Calculated properties

PBEsol predicts that Al₂Zr₅Ge₃ in R3̄m, No. 166 has a volume of 20.8 Å³/atom.

SOGGA gives Al₂CuAgS₄ in I4̄2m, No. 121 (at 15 GPa) a volume of 16.8 Å³/atom.

MACE-MPA-0 (machine-learned potential) predicts that CdRbSbCl₆ in P312, No. 149 (-1.2% biaxial strain in the (0001) plane) has an energy relative to the unstrained cell of 0.874 meV/atom and a mean in-plane stress, positive in tension of -0.331 GPa.

optPBE-vdW gives Al₄NP₂Sb in Pm, No. 6 (on the lattice of Ga4NP2Sb) a calculated band gap of 0.00 eV.